## CdSn<sub>2</sub>I<sub>6</sub> (No. 12), 2D slab, N = 2 layers
PET-OMAD-S+D3(BJ) (machine-learned potential) results
energy of cleavage: 0.33 J m⁻²

## Ti<sub>2</sub>Pt<sub>9</sub>Ge (No. 123), Cu atom occupying a Pt lattice site (CuPt) (site 1 of 4), 1 out of 18
PBEsol results
substitutional energy: 0.30 eV